Simulation summary

| crystal | symmetry | system | functional | remark | result |
|---|---|---|---|---|---|
| ZrPt7Ge2 | Fmmm | - | r²SCAN+rVV10 | - | mean density of states in a window of roughly ±0.4 eV centred on E_F 0.260 states/eV per atom |
| IrAl6Si2 | P-62m | (10-10) surface, 17.3 Å film | r²SCAN+SOC | - | E_surf 0.8 J m-2 |
| ordered Cs0.4Li0.6At | C2/m | - | PET-MAD-S 1.6 (machine-learned potential) | doubtful: it relaxed to a cell whose proportions differ from the given one's by over 8% | K_0 9 GPa |
| ScInGaN3 | C2 | neutral Sc_In defect (site 1 of 2), 36-atom supercell, referenced to the pure elements | HSE | doubtful: it includes the strain energy of another functional's geometry | ΔE_f -4.7 eV |
| Ca5Ge3O | Fmmm | Si substituting for Ge (8-fold site), 1 in 12 | DFT-LDA | doubtful: it includes the strain energy of another functional's geometry | ΔE_sub 0.6 eV |
| Sc3IrGa2Al3 | - | (10-10)-oriented slab, ~12 Å thick, indexed on the ordered crystal's axes, outermost Ga replaced by Sn | HSE | - | computed band gap 0.0 eV |
| Hf6CN5 | C2/m | (100) surface, 13.5 Å film | GGA-PBEsol | - | work function φ 2.2 eV |
| TiPd2Zn3 | P4mm | - | BEEF-vdW | - | net magnetic moment μ 0.1 μB per atom |
| YSc2GaO | Cmcm | - | DFT-LDA | - | computed band gap 0.0 eV |
| Ba4SiGe | R-3m | - | HSE | doubtful: it includes the strain energy of another functional's geometry | formation enthalpy -0.4 eV/atom |
| Ca3Ni4Sn4 | I-43m | neutral Ca_Sn defect, 33 atoms per supercell | r²SCAN | - | average outward relaxation of the first-neighbor shell around the defect 0.143 angstrom; maximum host-atom displacement Δr_max 0.272 angstrom |
| AgSbTe2 (silver antimony telluride) | I4_1/amd | Pb_Sb defect, 1 in every 8 substituted | r²SCAN | doubtful: the k-mesh, or the interpolation on it, may be too coarse | a 8.661 angstrom; unit-cell edge length c 12.15 angstrom |
| Ti2Nb2C3 | C2/m | (001) face, 15.8 Å thick | HSE | - | mean density of states in a window of roughly ±0.2 eV centred on E_F 0.405 states/eV per atom |
| ordered ScSBr0.5I0.5 | - | two-dimensional (2D) nanosheet | r²SCAN+D3(BJ) | doubtful | electron affinity (EA) 4.3 eV |
| TiRhPdGa | I-4m2 | In_Ga defect, 1 in every 8 substituted | PET-MAD-S 1.6 (machine-learned potential) | - | ΔE_sub 0.6 eV |
| Ca4LaSe5 | I4/mmm | neutral V_Se defect (next to 6 Ca), 30 atoms per supercell | r²SCAN | - | average outward relaxation of the first-neighbor shell around the defect -0.013 angstrom; maximum host-atom displacement Δr_max 0.034 angstrom |